GeAs [I4mm], (100) surface, 9.3 Å film / WC (remark: doubtful) / density of states N(E) averaged over approximately E_F ± 0.2 eV 0.428 states/eV per atom
AgCdSb3 [I4mm], sheet, 2 layers / r2SCAN+SOC / density of states N(E) averaged over approximately E_F ± 0.2 eV 0.391 states/eV per atom
copper dialuminide [No. 65] / GGA-PBEsol / density of states N(E) averaged over approximately E_F ± 0.2 eV 0.345 states/eV per atom
RuCoAl2(110) surface [No. 123], slab thickness = 10.3 Å / LDA (VWN) / density of states N(E) averaged over approximately E_F ± 0.2 eV 0.822 states/eV per atom
PtTe, (10-10) film, ≈7-Å-thick layer / GGA-PBE (remark: doubtful) / density of states N(E) averaged over approximately E_F ± 0.2 eV 0.501 states/eV per atom
HfTi2, (100) film, approximately 7 Å thick, {111} in cubic notation, with tantalum replacing the outermost titanium / GGA-PBE / density of states N(E) averaged over approximately E_F ± 0.2 eV 1.519 states/eV per atom
marcasite-type copper diselenide / GGA-PBE / density of states N(E) averaged over approximately E_F ± 0.2 eV 0.498 states/eV per atom
ordered Zr0.5Ti0.5Se2 [No. 10], sheet, thickness 1 layer / revPBE (remark: doubtful) / density of states N(E) averaged over approximately E_F ± 0.2 eV 0.166 states/eV per atom
TiCd [No. 129] / r2SCAN meta-GGA / density of states N(E) averaged over approximately E_F ± 0.2 eV 0.532 states/eV per atom
NbSiC2(10-10) surface [No. 186], slab thickness = 11.1 Å / GGA-PBEsol / density of states N(E) averaged over approximately E_F ± 0.2 eV 0.261 states/eV per atom
HfTiC(11-20) surface [No. 160], slab thickness = 4.7 Å / GGA-PBEsol / density of states N(E) averaged over approximately E_F ± 0.2 eV 1.068 states/eV per atom
Ta2W2Mo3(110) surface [No. 12], slab thickness = 13.1 Å / r2SCAN meta-GGA / density of states N(E) averaged over approximately E_F ± 0.2 eV 0.641 states/eV per atom